individual Ru adatom on Ru(0001) with a 25% monolayer coverage of S; transition-state theory on PBEsol with r2SCAN+rVV10's prefactor (remark: not checked against measurements; functionals disagree on its spin; the added element's arrangement is assumed); per-path rate constant for hopping in the lowest-barrier direction at 25 °C: 2.3 s⁻¹; per-path rate constant for hopping in the lowest-barrier direction at 100 °C: 630 s⁻¹; per-path rate constant for hopping in the lowest-barrier direction at 250 °C: 370000 s⁻¹; per-path rate constant for hopping in the lowest-barrier direction at 400 °C: 1.3e+07 s⁻¹
non-crystalline SiO₂ carrying 4.1 OH per nm² of surface, C atom (in a molecule with no bond to the surface; bonded to 2 F and C; one of 2 alike) of intact adsorbed hexafluorobutadiene, θ = 0.69 nm⁻²; HSE06 ΔSCF on r2SCAN+rVV10 geometries (remark: not checked against measurements; one small patch, and a learned potential made the glass; the surface is metastable, as it has a lower form); C 1s binding energy shift relative to C bonded to 2 F and C in gas-phase C₄F₆: -0.63 eV
hydroxylated monoclinic HfO2(001), with 7.6 bridging OH per nm², band of the rock of CH3 bonded to Si (mixed with the antisymmetric Si-C stretch of CH3 bonded to Si; the 2nd highest in wavenumber of 3 such; 2 modes per cell) at the reacting site after the step O-H* + SiMe3(NMe2) → O-SiMe3* + HNMe2, 1.1 nm² cell; r2SCAN+rVV10 (remark: such values missed their lab check in r2SCAN+rVV10; the product may have lower forms); harmonic vibrational frequency of the band's lowest mode: 748 cm-1; harmonic vibrational frequency of the band's highest mode: 765 cm-1; harmonic IR band position for out-of-plane polarization: 753 cm-1; infrared absorption wavenumber (harmonic approx., in-plane field): 763 cm-1
clean Al(111) surface after uptake of 14.5 F atoms/nm², reaction 1/2 F2(g) → F(surface), cell area 0.83 nm²; rev-vdW-DF2//r2SCAN+rVV10 (remark: r2SCAN+rVV10 missed its lab check; a rebuilt layer, which a real surface needn't reach); mean ΔE_rxn from zero up to this coverage: -4.50 eV; average reaction energy from 10.9 per nm² to this coverage: -4.70 eV